4H-SiC in P63mc, Fe on Si's site, 4H polytype, hexagonal (h) Si site, charge +1, 1 unpaired electron by r2SCAN + T-matrix (remark: not checked against measurements; the defect's scattering is probably a little low; a weak resonance can come from the cell's size; leaves out scattering by the defect's spin or reorientation) → phonon frequency at the scattering resonance 6.3 THz